| Compound | Symmetry | System | Functional | Remark | Result |
|---|---|---|---|---|---|
| In3Te4 | R-3m | substitutional W impurity at the In site (site 1 of 2), 1 in 12 | LDA | - | density of electronic states g(E) within roughly 0.4 eV on either side of the Fermi level 0.441 states/eV per atom |
| BaCu2Sb2 (1 0 0) surface | P4/nmm | 9.3 Å film | LDA | doubtful: it includes the strain energy of another functional's geometry | surface formation energy 0.8 J m-2 |
| FeIrCo4 (1 1 0) surface | Pmmm | 4.1 Å film | PBEsol | not the ground state | total magnetic moment per atom 1.5 μB per atom |
| Mg3Y3PtSi2 | P-62m | neutral Si self-interstitial, 27-atom cell | HSE06 | - | density of electronic states g(E) within roughly 0.4 eV on either side of the Fermi level 0.285 states/eV per atom |
| K2CdSbH (1 0 0) surface | P21/m | 7.1 Å film | PBEsol | - | ionization energy 2.0 eV |
| A15 Nb3Ir | - | substitutional Li impurity at the Nb site, 1 in 24 | PBEsol | doubtful | substitution energy E_sub 1.4 eV |
| Pt2PdAl | P4/mbm | - | HSE06 | - | density of electronic states g(E) within roughly 0.4 eV on either side of the Fermi level 0.439 states/eV per atom |
| In3Ga2AlAs6 | P1 | substitutional Si impurity at the As site (site 1 of 3), 1 in 18 | PET-OMat-S (machine-learned potential) | - | substitution energy E_sub 1.2 eV |
| GaSBr | Pmn21 | - | rVV10 | without LO-TO splitting | highest Γ-point phonon frequency 328 cm-1 |
| calcium metagermanate (0 0 1) surface | C2/c | 10.7 Å film | PBEsol | - | ionization energy 5.8 eV |
| Hf2Zr5TaN8 | P1 | substitutional C impurity at the N site (site 8 of 8), 1 in 16 | HSE03 | - | density of electronic states g(E) within roughly 0.4 eV on either side of the Fermi level 0.226 states/eV per atom |
| ZrV2Te6 | - | Bi substituting for Te (next to 2 V and 1 Zr) in a sheet, 1 in 18 | PBEsol | - | substitution energy E_sub 1.1 eV |